Task: estimate the r2SCAN meta-GGA result for a gallium vacancy near the interface of SiO<sub>2</sub> with the two polar faces of GaN (3.3 Å into the GaN from interface 1, the Ga face, (0001), of GaN against SiO2, at a site bonded to 4 N) (remark: one site in one model; a metastable level in HSE06; the defect moves or rebonds away from this site; the same calculation in HSE06 missed its lab check).
Answer: transition level above valence band of GaN (+3/0) 0.17 eV

Q: What does RPBE//rev-vdW-DF2 give for the elementary step Si<sub>3</sub>H<sub>8</sub>* → SiH<sub>3</sub>SiHSiH<sub>3</sub>* + H* on tetragonal MoSi<sub>2</sub>(112) (Si termination) with C<sub>6</sub>H<sub>6</sub> pre-adsorbed at 1.8 per nm² (1.65 nm² cell) (remark: the clean surface's cell may differ in width; it binds differently on the clean surface)?
A: The energy of the transition state less that on the clean surface, both relative to the gas is 0.61 eV.

Task: estimate the harmonic transition-state theory on r2SCAN+rVV10//rev-vdW-DF2 result for the reaction ZrHBr3* + H* → ZrBr3* + H2* on Al-terminated D023-ZrAl3(110) (remark: the same calculation in rev-vdW-DF2 missed its lab check on barriers; only an estimate, as no saddle converged).
Answer: log10 of the forward rate constant in s⁻¹ (200 °C, per site at unit coverages) -3.6, log10 of the forward rate constant in s⁻¹ (300 °C, per site at unit coverages) -0.7, log10 of the forward rate constant in s⁻¹ (400 °C, per site at unit coverages) 1.4 and log10 of the backward rate constant in s⁻¹ (300 °C, per site at unit coverages) 6.1

Task: estimate the PBEsol ΔSCF on r2SCAN+rVV10 geometries result for an F atom (in F4S; bonded to S, and to La of the surface; F-S 1.58 Å, F-surface La 3.00 Å) of reacted SF6 (split into F4S (on La) and 2 × F (on La)) on La<sub>2</sub>O<sub>3</sub>(0001) (hexagonal phase, clean surface) (coverage 0.83 per nm²) (remark: not checked against measurements; other products may be lower; a little less sure, as it converged slowly).
Answer: core-level F 1s binding-energy shift (relative to F bonded to S in gaseous SF6) -1.88 eV

Task: estimate the r2SCAN+rVV10 result for vacancy-compensated Al-doped Pca2₁ Hf<sub>0.5</sub>Zr<sub>0.5</sub>O<sub>2</sub>, Al on 12.5% of cation sites and vacancies on 3.12% of O sites ((001) film at 0% biaxial strain, one quasi-random Hf14Zr14Al4O62 cell, uniform polarization reversal through the tetragonal structure) (remark: not checked against measurements; a more distorted form of the stress-free polar phase is lower; the tetragonal structure is distorted; the reversed state isn't stable).
Answer: barrier to reach the tetragonal phase 4.6 meV per formula unit

Q: What does r2SCAN ΔSCF on r2SCAN+rVV10 geometries give for a Cl atom (in CH3AlCl2; bonded to Al, and to Ti of the surface; one of 2 alike) of reacted AlMeCl2 (inserted into a surface bond) on clean C54-TiSi<sub>2</sub>(001) (coverage 0.64 per nm²) (remark: not checked against measurements; the thin slab distorts; the surface is metastable, as it has a lower form; other products may be lower)?
A: The core-level Cl 2p3/2 binding-energy shift (relative to Cl bonded to Al in gaseous AlMeCl2, after adding the adsorbate-free surface's work function) is -2.94 eV, the initial-state part of the Cl 2p3/2 shift (relative to Cl bonded to Al in gaseous AlMeCl2, after adding the adsorbate-free surface's work function) is -0.17 eV and the final-state (screening) part of the Cl 2p3/2 shift (relative to Cl bonded to Al in gaseous AlMeCl2, after adding the adsorbate-free surface's work function) is -2.77 eV.

Q: What does HSE06-D3//r2SCAN+rVV10 give for pyridine adsorbed on AlN(10-10), with one OH on each top Al and one H on each top N (coverage 1.08 per nm², intact) (remark: not checked against measurements; the surface is metastable, as it has a lower form)?
A: The adsorption energy (negative if bound) is -0.64 eV.

Q: What does r2SCAN meta-GGA give for one impact of a neutral 50 eV Ar atom on Mo(110), with half a layer of O in threefold hollows (2×1) (incident at 30° from the normal, on a line that passes 0.18 Å from Mo at the top and 1.82 Å from O 1.1 Å above the top, slab at 0 K) (remark: not checked against measurements; one trajectory, not a mean)?
A: The lasting energy change (of the relaxed slab and whatever left it, at rest, over the untouched slab and the free projectile) is 0.43 eV.